First-principles data

According to r²SCAN, InSe3 (P1) has a hole polaron binding energy (Fröhlich model) of 20 meV and an electron polaron binding energy (Fröhlich model) of 10 meV.